Relaxed structures from a DFT study of Al on Au's site at the 1/2⟨110⟩ 60° dislocation in Au (Fm-3m)

They can include metastable forms and reference structures, such as a clean host or a free molecule. Learned potentials proposed many of the starting structures, and made any amorphous part.

The defect in the dipole's cell (AlAu629), relaxed in PBEsol with the first 426 atoms held:
630
Lattice="43.9403 0 -0.7218 1.2405 28.2963 0.7132 0 0 8.6613" pbc="T T T"
Au 20.598 1.246 -0.286
Au 27.482 3.318 -0.309
Au 32.586 3.256 -0.284
Au 22.343 3.484 -0.265
Au 42.462 10.467 -0.264
Au 44.093 12.923 -0.321
Au 37.706 3.279 -0.156
Au 29.203 5.614 -0.243
Au 34.266 5.583 -0.192
Au 24.117 5.735 -0.234
Au 30.933 7.942 -0.177
Au 25.957 8.037 -0.189
Au 40.888 8.031 -0.162
Au 41.219 1.049 -0.068
Au 39.33 5.637 -0.109
Au 35.922 7.942 -0.146
Au 42.842 3.41 -0.025
Au 19.93 20.302 0.224
Au 3.418 10.666 0.269
Au 1.867 8.208 0.388
Au 1.799 15.387 0.369
Au 20.11 27.293 0.397
Au 0.494 5.775 0.713
Au 44.384 24.811 0.692
Au 2.457 1.239 0.805
Au 4.097 3.591 0.917
Au 23.183 1.144 1.118
Au 7.662 1.351 1.085
Au 30.035 3.273 1.136
Au 18.012 1.334 1.193
Au 12.848 1.4 1.218
Au 35.143 3.259 1.212
Au 24.919 3.391 1.15
Au 19.751 3.582 1.217
Au 31.735 5.588 1.218
Au 26.666 5.664 1.198
Au 21.545 5.822 1.233
Au 5.761 5.899 1.224
Au 43.357 8.107 1.224
Au 40.011 10.398 1.245
Au 41.647 12.837 1.196
Au 43.294 15.285 1.17
Au 38.634 0.983 1.28
Au 9.334 3.659 1.262
Au 14.542 3.7 1.284
Au 36.798 5.597 1.295
Au 16.305 5.97 1.303
Au 33.429 7.931 1.283
Au 28.44 7.978 1.257
Au 38.409 7.977 1.301
Au 23.492 8.119 1.263
Au 18.646 8.322 1.307
Au 25.274 10.454 1.323
Au 43.805 1.14 1.448
Au 40.27 3.332 1.357
Au 41.872 5.698 1.374
Au 11.007 5.981 1.366
Au 9.122 8.33 1.445
Au 13.89 8.419 1.369
Au 20.42 10.669 1.357
Au 15.572 10.831 1.417
Au 22.11 13.006 1.426
Au 10.721 10.801 1.496
Au 12.356 13.234 1.533
Au 17.24 13.196 1.471
Au 18.917 15.545 1.533
Au 4.005 22.616 1.545
Au 2.067 27.171 1.468
Au 5.866 10.718 1.619
Au 7.485 13.149 1.627
Au 9.132 15.587 1.625
Au 14.023 15.634 1.564
Au 20.619 17.889 1.6
Au 10.79 18.008 1.618
Au 15.715 18.008 1.606
Au 7.477 20.34 1.625
Au 12.456 20.394 1.639
Au 9.081 22.722 1.625
Au 5.604 24.982 1.56
Au 7.237 27.334 1.633
Au 4.296 8.295 1.67
Au 4.246 15.476 1.737
Au 5.88 17.917 1.686
Au 2.531 20.204 1.712
Au 17.445 20.357 1.665
Au 14.144 22.739 1.703
Au 19.211 22.674 1.725
Au 10.732 25.063 1.705
Au 0.971 10.565 1.813
Au 2.598 13.026 1.765
Au 0.98 17.745 1.847
Au 20.953 24.951 1.775
Au 15.841 25.058 1.786
Au 22.688 27.201 1.808
Au 12.407 27.382 1.825
Au 17.54 27.356 1.858
Au 43.414 27.073 2.108
Au 1.488 3.501 2.22
Au 3.093 5.848 2.314
Au 5.052 1.319 2.366
Au 20.598 1.246 2.601
Au 10.262 1.38 2.627
Au 27.482 3.318 2.578
Au 32.586 3.256 2.603
Au 22.343 3.484 2.622
Au 6.723 3.623 2.591
Au 29.203 5.614 2.644
Au 42.462 10.467 2.623
Au 44.093 12.923 2.566
Au 44.024 20.101 2.555
Au 15.429 1.388 2.66
Au 37.706 3.279 2.731
Au 11.938 3.695 2.737
Au 17.148 3.66 2.698
Au 34.266 5.583 2.695
Au 24.117 5.735 2.653
Au 18.942 5.908 2.709
Au 30.933 7.942 2.711
Au 35.922 7.942 2.741
Au 25.957 8.037 2.698
Au 40.888 8.031 2.725
Au 21.054 8.219 2.725
Au 41.219 1.049 2.819
Au 39.33 5.637 2.779
Au 8.383 5.939 2.796
Au 13.651 5.997 2.784
Au 11.514 8.386 2.846
Au 16.263 8.397 2.781
Au 22.843 10.556 2.78
Au 17.998 10.77 2.828
Au 42.842 3.41 2.863
Au 13.146 10.839 2.897
Au 19.678 13.114 2.891
Au 14.798 13.238 2.943
Au 1.439 22.538 2.922
Au 3.031 24.902 2.941
Au 6.713 8.3 2.967
Au 8.297 10.752 2.992
Au 9.92 13.196 3.019
Au 11.576 15.624 3.033
Au 16.472 15.608 2.99
Au 18.173 17.963 3.049
Au 6.548 22.679 3.028
Au 4.653 27.264 2.984
Au 5.044 13.1 3.134
Au 6.69 15.538 3.118
Au 8.333 17.971 3.086
Au 13.252 18.023 3.052
Au 4.998 20.283 3.091
Au 19.93 20.302 3.111
Au 9.963 20.378 3.069
Au 14.952 20.387 3.098
Au 11.613 22.74 3.112
Au 8.168 25.039 3.072
Au 3.418 10.666 3.156
Au 3.428 17.845 3.199
Au 16.676 22.719 3.165
Au 18.393 25.019 3.232
Au 13.289 25.069 3.204
Au 9.827 27.364 3.191
Au 1.867 8.208 3.275
Au 1.799 15.387 3.256
Au 20.11 27.293 3.284
Au 14.975 27.384 3.3
Au 0.494 5.775 3.6
Au 44.384 24.811 3.579
Au 2.457 1.239 3.692
Au 4.097 3.591 3.804
Au 23.183 1.144 4.005
Au 7.662 1.351 3.972
Au 30.035 3.273 4.023
Au 24.919 3.391 4.037
Au 18.012 1.334 4.08
Au 12.848 1.4 4.105
Au 35.143 3.259 4.099
Au 19.751 3.582 4.104
Au 9.334 3.659 4.149
Au 31.735 5.588 4.105
Au 26.666 5.664 4.085
Au 21.545 5.822 4.12
Au 5.761 5.899 4.111
Au 28.44 7.978 4.144
Au 43.357 8.107 4.111
Au 40.011 10.398 4.132
Au 41.647 12.837 4.083
Au 43.294 15.285 4.057
Au 38.634 0.983 4.167
Au 40.27 3.332 4.244
Au 14.542 3.7 4.171
Au 36.798 5.597 4.182
Au 16.305 5.97 4.191
Au 33.429 7.931 4.17
Au 38.409 7.977 4.188
Au 23.492 8.119 4.15
Au 18.646 8.322 4.194
Au 25.274 10.454 4.21
Au 20.42 10.669 4.245
Au 43.805 1.14 4.335
Au 41.872 5.698 4.261
Au 11.007 5.981 4.253
Au 9.122 8.33 4.332
Au 13.89 8.419 4.257
Au 15.572 10.831 4.304
Au 22.11 13.006 4.313
Au 10.721 10.801 4.383
Au 12.356 13.234 4.42
Au 17.24 13.196 4.358
Au 18.917 15.545 4.42
Au 4.005 22.616 4.433
Au 5.604 24.982 4.447
Au 2.067 27.171 4.355
Au 5.866 10.718 4.506
Au 7.485 13.149 4.514
Au 9.132 15.587 4.512
Au 14.023 15.634 4.451
Au 20.619 17.889 4.487
Au 10.79 18.008 4.505
Au 15.715 18.008 4.493
Au 7.477 20.34 4.512
Au 12.456 20.394 4.526
Au 9.081 22.722 4.512
Au 7.237 27.334 4.52
Au 4.296 8.295 4.557
Au 4.246 15.476 4.624
Au 5.88 17.917 4.573
Au 2.531 20.204 4.599
Au 17.445 20.357 4.552
Au 14.144 22.739 4.59
Au 19.211 22.674 4.612
Au 10.732 25.063 4.592
Au 0.971 10.565 4.7
Au 2.598 13.026 4.652
Au 0.98 17.745 4.734
Au 20.953 24.951 4.662
Au 15.841 25.058 4.673
Au 22.688 27.201 4.695
Au 12.407 27.382 4.712
Au 17.54 27.356 4.746
Au 43.414 27.073 4.996
Au 1.488 3.501 5.107
Au 3.093 5.848 5.201
Au 5.052 1.319 5.253
Au 44.024 20.101 5.442
Au 20.598 1.246 5.488
Au 10.262 1.38 5.514
Au 15.429 1.388 5.547
Au 27.482 3.318 5.465
Au 32.586 3.256 5.49
Au 22.343 3.484 5.51
Au 6.723 3.623 5.478
Au 29.203 5.614 5.531
Au 24.117 5.735 5.54
Au 42.462 10.467 5.51
Au 44.093 12.923 5.453
Au 37.706 3.279 5.618
Au 11.938 3.695 5.624
Au 17.148 3.66 5.586
Au 34.266 5.583 5.582
Au 18.942 5.908 5.596
Au 30.933 7.942 5.598
Au 35.922 7.942 5.628
Au 25.957 8.037 5.586
Au 40.888 8.031 5.612
Au 21.054 8.219 5.612
Au 41.219 1.049 5.706
Au 39.33 5.637 5.666
Au 8.383 5.94 5.683
Au 13.651 5.997 5.671
Au 11.514 8.386 5.733
Au 16.263 8.397 5.668
Au 22.843 10.556 5.667
Au 17.998 10.77 5.715
Au 42.842 3.41 5.75
Au 13.145 10.839 5.784
Au 19.678 13.114 5.778
Au 14.798 13.238 5.83
Au 1.439 22.538 5.809
Au 3.031 24.902 5.828
Au 6.713 8.3 5.855
Au 8.297 10.752 5.879
Au 9.92 13.196 5.906
Au 11.576 15.624 5.92
Au 16.472 15.608 5.877
Au 13.252 18.023 5.939
Au 18.173 17.963 5.936
Au 6.548 22.679 5.916
Au 4.653 27.264 5.871
Au 3.418 10.666 6.043
Au 5.044 13.1 6.021
Au 6.69 15.538 6.005
Au 8.333 17.971 5.973
Au 4.998 20.283 5.978
Au 19.93 20.302 5.998
Au 9.963 20.378 5.956
Au 14.952 20.387 5.985
Au 11.613 22.74 5.999
Au 8.168 25.039 5.959
Au 1.799 15.387 6.143
Au 3.428 17.845 6.086
Au 16.676 22.719 6.052
Au 18.393 25.019 6.119
Au 13.289 25.069 6.091
Au 9.827 27.364 6.078
Au 1.867 8.208 6.162
Au 20.11 27.293 6.171
Au 14.975 27.384 6.187
Au 0.494 5.775 6.487
Au 44.384 24.811 6.466
Au 2.457 1.239 6.579
Au 4.097 3.591 6.692
Au 23.183 1.144 6.893
Au 7.662 1.351 6.859
Au 30.035 3.273 6.91
Au 24.919 3.391 6.925
Au 43.294 15.285 6.944
Au 18.012 1.334 6.968
Au 12.848 1.4 6.992
Au 35.143 3.259 6.987
Au 19.751 3.582 6.991
Au 9.334 3.659 7.037
Au 31.735 5.588 6.992
Au 26.666 5.664 6.973
Au 21.545 5.822 7.007
Au 5.761 5.899 6.998
Au 28.44 7.978 7.031
Au 23.492 8.119 7.038
Au 43.357 8.107 6.999
Au 40.011 10.398 7.019
Au 41.647 12.837 6.971
Au 38.634 0.983 7.053
Au 40.27 3.332 7.131
Au 14.542 3.7 7.058
Au 36.798 5.597 7.069
Au 41.872 5.698 7.149
Au 11.007 5.981 7.14
Au 16.305 5.97 7.078
Au 33.429 7.931 7.057
Au 38.409 7.977 7.075
Au 18.646 8.322 7.081
Au 13.89 8.419 7.144
Au 25.274 10.454 7.098
Au 20.42 10.669 7.131
Au 43.805 1.14 7.223
Au 9.122 8.33 7.219
Au 15.572 10.831 7.191
Au 22.11 13.006 7.2
Au 17.24 13.196 7.245
Au 2.067 27.171 7.242
Au 10.721 10.801 7.27
Au 12.356 13.234 7.307
Au 18.917 15.545 7.307
Au 14.023 15.634 7.338
Au 4.005 22.616 7.32
Au 5.604 24.982 7.334
Au 4.296 8.295 7.444
Au 5.866 10.718 7.393
Au 7.485 13.149 7.402
Au 9.132 15.587 7.399
Au 20.619 17.889 7.374
Au 10.79 18.008 7.392
Au 15.715 18.008 7.38
Au 7.477 20.34 7.399
Au 12.456 20.394 7.413
Au 17.445 20.357 7.439
Au 9.081 22.722 7.399
Au 7.237 27.334 7.407
Au 2.598 13.026 7.539
Au 4.246 15.476 7.511
Au 5.88 17.917 7.461
Au 2.531 20.204 7.486
Au 14.144 22.739 7.477
Au 19.211 22.674 7.499
Au 20.953 24.951 7.549
Au 10.732 25.063 7.479
Au 0.971 10.565 7.586
Au 0.98 17.745 7.621
Au 15.841 25.058 7.56
Au 22.688 27.201 7.582
Au 12.407 27.382 7.599
Au 17.54 27.356 7.633
Au 43.414 27.073 7.883
Au 1.488 3.502 7.994
Au 5.052 1.319 8.14
Au 3.093 5.848 8.088
Au 44.024 20.101 8.33
Au 10.262 1.38 8.401
Au 15.429 1.388 8.434
Au 6.723 3.623 8.365
Au 11.938 3.695 8.511
Au 17.148 3.66 8.472
Au 18.942 5.908 8.483
Au 21.054 8.219 8.499
Au 8.383 5.939 8.569
Au 13.651 5.997 8.558
Au 11.514 8.386 8.62
Au 16.263 8.397 8.555
Au 22.843 10.556 8.554
Au 17.998 10.77 8.602
Au 6.713 8.3 8.741
Au 13.146 10.839 8.671
Au 19.678 13.114 8.665
Au 14.798 13.238 8.717
Au 1.439 22.538 8.695
Au 3.031 24.902 8.715
Au 8.297 10.752 8.766
Au 9.92 13.196 8.793
Au 11.576 15.624 8.807
Au 16.472 15.608 8.764
Au 13.252 18.023 8.826
Au 18.173 17.963 8.823
Au 9.963 20.378 8.843
Au 6.548 22.679 8.802
Au 8.168 25.039 8.846
Au 4.653 27.264 8.757
Au 5.044 13.1 8.908
Au 6.69 15.538 8.892
Au 8.333 17.971 8.86
Au 4.998 20.283 8.865
Au 14.952 20.387 8.872
Au 11.613 22.74 8.886
Au 16.676 22.719 8.939
Au 3.428 17.845 8.973
Au 18.393 25.019 9.006
Au 13.289 25.069 8.977
Au 9.827 27.364 8.965
Au 14.975 27.384 9.074
Au 30.899 0.94 -0.378
Au 25.766 1.049 -0.359
Au 36.041 0.955 -0.277
Au 37.557 10.347 -0.158
Au 39.203 12.779 -0.187
Au 40.848 15.216 -0.202
Au 42.472 17.648 -0.219
Au 32.637 10.306 -0.129
Au 27.72 10.378 -0.126
Au 29.423 12.738 -0.067
Au 34.317 12.702 -0.107
Au 35.976 15.126 -0.092
Au 37.6 17.572 -0.062
Au 24.542 12.895 -0.036
Au 31.101 15.116 -0.023
Au 26.219 15.234 0.034
Au 32.751 17.538 0.005
Au 34.302 19.962 0.047
Au 39.167 20.022 -0.03
Au 21.355 15.453 0.074
Au 27.904 17.58 0.098
Au 23.054 17.792 0.144
Au 29.705 19.958 0.109
Au 32.202 22.238 0.104
Au 37.496 22.383 0.13
Au 24.854 20.128 0.199
Au 26.91 22.436 0.22
Au 33.912 24.605 0.189
Au 28.714 24.687 0.235
Au 21.755 22.604 0.271
Au 39.149 24.698 0.325
Au 23.525 24.861 0.305
Au 30.45 26.932 0.265
Au 35.599 26.934 0.292
Au 25.273 27.1 0.326
Au 40.818 27 0.546
Au 42.773 22.468 0.581
Au 33.463 0.938 1.093
Au 28.338 0.974 1.067
Au 30.175 10.327 1.316
Au 35.1 10.313 1.306
Au 36.761 12.733 1.302
Au 38.409 15.171 1.302
Au 40.026 17.602 1.315
Au 41.591 20.023 1.271
Au 31.869 12.701 1.356
Au 26.978 12.798 1.392
Au 33.538 15.101 1.386
Au 35.172 17.531 1.423
Au 28.655 15.144 1.453
Au 23.787 15.343 1.499
Au 30.319 17.493 1.513
Au 36.743 19.993 1.477
Au 25.479 17.682 1.568
Au 32.006 19.878 1.559
Au 27.275 20.025 1.607
Au 34.877 22.338 1.564
Au 29.536 22.362 1.629
Au 31.327 24.6 1.633
Au 22.404 20.222 1.66
Au 40.112 22.418 1.689
Au 24.318 22.519 1.693
Au 36.533 24.661 1.661
Au 26.113 24.764 1.713
Au 33.017 26.914 1.704
Au 27.861 27.009 1.734
Au 38.203 26.968 1.83
Au 41.772 24.727 1.988
Au 30.898 0.938 2.51
Au 25.765 1.05 2.528
Au 36.041 0.954 2.61
Au 37.557 10.347 2.729
Au 39.202 12.779 2.7
Au 40.848 15.215 2.686
Au 42.473 17.648 2.668
Au 32.636 10.306 2.757
Au 27.719 10.376 2.762
Au 29.42 12.727 2.821
Au 34.317 12.696 2.778
Au 35.973 15.126 2.792
Au 37.593 17.574 2.822
Au 24.542 12.895 2.851
Au 31.099 15.083 2.868
Au 26.219 15.234 2.922
Au 32.756 17.466 2.914
Au 39.166 20.02 2.855
Au 21.355 15.453 2.961
Au 27.895 17.578 2.986
Au 23.057 17.792 3.033
Au 29.64 19.937 3.03
Au 34.377 19.933 2.974
Au 32.213 22.312 3.025
Au 37.497 22.377 3.016
Au 24.855 20.128 3.088
Au 26.905 22.429 3.105
Au 33.922 24.616 3.073
Au 28.715 24.678 3.115
Au 21.755 22.603 3.159
Au 39.146 24.698 3.212
Au 23.525 24.861 3.191
Au 30.446 26.93 3.155
Au 35.6 26.936 3.179
Au 25.272 27.101 3.213
Au 40.816 26.999 3.432
Au 42.774 22.468 3.469
Au 33.461 0.938 3.98
Au 28.338 0.975 3.955
Au 30.174 10.324 4.204
Au 35.099 10.312 4.194
Au 31.869 12.692 4.249
Au 36.76 12.732 4.188
Au 38.408 15.17 4.187
Au 40.026 17.602 4.199
Au 41.59 20.023 4.158
Au 26.977 12.798 4.28
Au 28.654 15.145 4.342
Au 33.54 15.083 4.28
Au 35.175 17.522 4.318
Au 23.788 15.344 4.387
Au 30.321 17.492 4.39
Au 32.005 19.875 4.442
Au 36.749 19.991 4.387
Au 34.879 22.336 4.443
Au 25.482 17.685 4.459
Au 27.284 20.029 4.517
Au 22.404 20.223 4.548
Au 29.529 22.365 4.507
Au 31.328 24.59 4.535
Au 36.531 24.661 4.548
Au 40.112 22.419 4.575
Au 24.319 22.52 4.581
Au 26.113 24.765 4.598
Au 33.015 26.912 4.592
Au 27.86 27.009 4.618
Au 38.202 26.968 4.717
Au 41.773 24.727 4.874
Au 30.899 0.94 5.397
Au 25.766 1.049 5.415
Au 36.04 0.954 5.497
Au 32.637 10.303 5.646
Au 37.557 10.347 5.616
Au 27.719 10.378 5.649
Au 39.202 12.779 5.587
Au 40.848 15.215 5.572
Au 42.472 17.648 5.555
Au 29.421 12.733 5.71
Au 34.317 12.697 5.668
Au 24.542 12.896 5.738
Au 35.975 15.122 5.68
Au 37.601 17.57 5.707
Au 39.169 20.021 5.744
Au 31.099 15.102 5.76
Au 26.22 15.236 5.81
Au 21.355 15.453 5.848
Au 32.755 17.5 5.813
Au 27.908 17.586 5.874
Au 23.055 17.792 5.919
Au 34.31 19.955 5.901
Au 32.206 22.227 5.947
Au 37.497 22.382 5.901
Au 29.72 19.973 5.955
Au 24.857 20.128 5.974
Au 26.909 22.437 5.994
Au 21.756 22.604 6.046
Au 33.91 24.604 5.954
Au 28.714 24.688 5.999
Au 30.451 26.93 6.04
Au 39.149 24.698 6.098
Au 23.526 24.862 6.078
Au 35.596 26.934 6.065
Au 25.273 27.101 6.1
Au 40.818 26.999 6.319
Au 42.774 22.468 6.356
Au 28.339 0.974 6.841
Au 33.463 0.938 6.867
Au 41.591 20.023 7.046
Au 30.175 10.327 7.091
Au 35.1 10.314 7.081
Au 31.869 12.698 7.135
Au 36.761 12.732 7.076
Au 38.409 15.171 7.075
Au 40.027 17.602 7.088
Au 26.979 12.801 7.167
Au 33.539 15.096 7.167
Au 28.659 15.16 7.229
Au 35.19 17.52 7.199
Au 23.787 15.344 7.273
Au 30.341 17.549 7.281
Au 25.481 17.682 7.343
Al 32.007 19.873 7.327
Au 36.748 19.995 7.263
Au 34.892 22.365 7.334
Au 27.28 20.026 7.391
Au 22.405 20.223 7.434
Au 29.521 22.397 7.405
Au 31.342 24.597 7.413
Au 36.539 24.67 7.435
Au 40.112 22.419 7.463
Au 24.319 22.521 7.468
Au 26.114 24.766 7.486
Au 33.022 26.914 7.479
Au 27.862 27.009 7.507
Au 38.205 26.97 7.605
Au 41.772 24.727 7.762
